DFT results

We ran PET-OMat-S (machine-learned potential) on Ti2NbVCr2N6 in P-3m1 (2 + 2 superlattice) and found that its E_f is -1.06 eV atom⁻¹.